Simulation summary

- elementary step SiF3N(CH3)2* + * → SiF2N(CH3)2* + F* on tetragonal MoSi2(112) with Si termination: optB88-vdW//rev-vdW-DF2 (remark: the same calculation in rev-vdW-DF2 missed its lab check) activation barrier from the adsorbed reactant 0.50 eV, energy of the transition state relative to the gas-phase reactant -0.39 eV
- the gas-phase dissociative electron attachment e⁻ + Nb(O)Me2 → NbMe2⁻ + O: CCSD(T)//ωB97X-D3(BJ) (remark: not checked against measurements; some of this molecule's thresholds have a large triples correction; a ground state's spin is unsure) thermochemical threshold energy at 0 K 7.27 eV
- HfZrO4 (space group Pc), Ga substituting for Hf, polar orthorhombic phase, Hf and Zr in alternate (001) planes, charge +1, spin 1, about C1 symmetry, nucleus: O with 1 Ga at 1.95 Å and 2 Zr at 2.05 to 2.20 Å, 2.73 Å from the atom with the most spin: HSE (remark: a lower, rearranged state exists) principal ¹⁷O hyperfine value (smallest in size) 0.06 MHz, principal ¹⁷O hyperfine value (middle in size) 1.04 MHz, principal ¹⁷O hyperfine value (largest in size) -9.70 MHz, core-polarization part of the isotropic ¹⁷O hyperfine coupling 2.96 MHz
- TaMo2B2 (space group P4/mbm), r2SCAN structure: r²SCAN product ρλ of resistivity and mean free path (constant mean free path, along a) 10.0 ×10⁻¹⁶ Ω m², product ρλ of resistivity and mean free path (constant mean free path, along c) 10.7 ×10⁻¹⁶ Ω m², product ρλ of resistivity and mean free path (constant mean free path, from the conductivity's mean over directions) 10.2 ×10⁻¹⁶ Ω m²
- reaction of [Cu(H2O)4]⁺ with CHO2⁻ in water yielding dissolved [Cu(CHO2)(H2O)2] plus 2 H2O, ligand, in any protonation state: formate: r2SCAN-D4/SMD//B3LYP-D4 with no outer waters (remark: the same calculation in ωB97M-V/SMD missed its lab check; the method's mean absolute error on like measurements is 8.8 log units) log10 of the binding constant at 25 °C 7.9
- cleavage of the Si–O bond by aqueous H2PO4⁻ in the SiF3-OSiH3 cluster model of SiO2, 3 further explicit waters, etchant at 1 mol/L, associative path: PBE0-D3(BJ)/SMD//B3LYP-D4 (remark: this method missed its lab check) Gibbs energy barrier at 25 °C (largest rise from the reactants or any minimum reached first) 30.0 kJ/mol, log10 of the Eyring rate per bond in s⁻¹ (25 °C, 1 mol/L of etchant) 7.5
- bare ruthenium(0001), reaction [CH3O3S]* + HfCl4 → Cl* + [CH3O3S]HfCl3* at a full inhibitor layer of methanesulfonic acid (bound by MeSO3H → CH3SO3* + ½ H2; 5.7 per nm²), less one molecule per cell,, 1.57 nm² cell: r2SCAN+rVV10 (remark: not checked against measurements; the top may be a constrained point on the way into the layer) transition-state energy (relative to the separated reactants) -0.50 eV
- electron-impact fragmentation of C2H5F gas into the positive ion CH2F⁺ and the negative ion CH3⁻, parent molecule: fluoroethane: ωB97M-V//ωB97X-D3(BJ) (remark: not checked against measurements) thermochemical threshold energy at 0 K 12.84 eV
- the reaction NH* → H* + N* on Si-terminated TiSi(210) (axes b < c < a): r2SCAN+rVV10//rev-vdW-DF2 (remark: the same calculation in rev-vdW-DF2 missed its lab check) activation barrier from the adsorbed reactant 1.65 eV
- an N vacancy near the interface of amorphous Al2O3 on amorphous Si3N4, 0.2 Å into the amorphous Si3N4 from interface 2, at a site bonded to 2 Al + 2 Si: HSE (remark: one site in one model) net spin moment (charge state 0) 1 μB, shortest distance across the vacancy, Si-Al (charge state 0) 2.43 Å, largest Hirshfeld spin of one atom, on Si (charge state 0) 0.29 μB
- a-InGaO (In:Ga = 3:1), O atom (bonded to 3 Ga; 2.76 Å from the defect) at interstitial H (charge -1; as H on metal; nearest metals In at 1.8 Å, In at 2.0 Å, Ga at 3.3 Å, Ga at 3.4 Å and Ga at 3.5 Å): LAK on r2SCAN geometries (remark: such values missed their lab check; a learned potential made the glass; usually not the lowest form at this charge; includes a lasting rearrangement of the glass) quadrupole coupling C_Q of ¹⁷O 5.00 MHz
- aqueous cleavage of the Sn-O bond of Sn(CH3)(OH)2-OSn(OH)2CH3 (a cluster model of a tin-oxo resist) by oxalic acid, 3 further explicit waters, etchant at 1 mol/L, a path on which the metal first binds the new group: PBE0-D3(BJ)/SMD//B3LYP-D4 (remark: this method missed its lab check; includes the metal's uptake of water; the metal may hold too few waters; forms with a further bridge, which can be much lower, were left out) Gibbs energy of the reactant complex relative to the separated reactants (25 °C) -22.8 kJ/mol, Gibbs energy of the first intermediate relative to the separated reactants (with the bond whole and a new group other than water on the metal, 25 °C) -24.2 kJ/mol, Gibbs energy of the second transition state relative to the separated reactants (Sn-O forms, 25 °C) -12.8 kJ/mol, Gibbs energy of the second intermediate relative to the separated reactants (with the bond whole and a new group other than water on the metal, 25 °C) -63.6 kJ/mol, Gibbs energy of the third transition state relative to the separated reactants (2 H transfers, 25 °C) -46.3 kJ/mol, Gibbs energy of the third intermediate relative to the separated reactants (with the bond whole and a new group other than water on the metal, 25 °C) -64.4 kJ/mol
- GeSi3 (space group P-4m2), As on Ge's site, an ordered alloy, with the pure elements as reservoirs: r2SCAN with HSE06 band edges (remark: not checked against measurements) formation energy with Fermi level in mid gap 0.09 eV, most stable charge with Fermi level in mid gap 1 e
- elementary step Ta(CH3)* + H* → Ta* + CH4* on Al3Ta(110) with Al termination: harmonic transition-state theory on optB88-vdW//rev-vdW-DF2 (remark: the same calculation in rev-vdW-DF2 missed its lab check on barriers; the saddle is only one stage's, and another may be higher; DFT didn't follow the whole path) log10 of the backward rate constant in s⁻¹ (300 °C, per site at unit coverages) 6.4
- HF2⁻-induced Ge–Ge cleavage of GeH2(OH)-GeH3 in water (cluster model for Ge), 3 further explicit waters, etchant at 1 mol/L, direct path with no adduct: ωB97M-V/SMD//B3LYP-D4 (remark: this method missed its lab check) Gibbs energy of the reactant complex relative to the separated reactants (25 °C) 22.6 kJ/mol, Gibbs energy of the intermediate relative to the separated reactants (with the bond broken and a new group on the center, 25 °C) 116.5 kJ/mol, Gibbs energy of the second transition state relative to the separated reactants (H transfer, 25 °C) 122.3 kJ/mol, Gibbs energy of the product complex relative to the separated reactants (25 °C) -1.2 kJ/mol
- Al–Ta pair (neutral atoms, isolated), lowest electronic state found, relative to the separate atoms: scalar-relativistic CCSD(T) (remark: not checked against measurements) interaction energy (0.25 Å apart) 8969.5 eV, interaction energy (0.3 Å apart) 5683.0 eV, interaction energy (0.35 Å apart) 3787.1 eV, interaction energy (0.4 Å apart) 2631.6 eV, interaction energy (0.6 Å apart) 741.6 eV, interaction energy (0.7 Å apart) 433.6 eV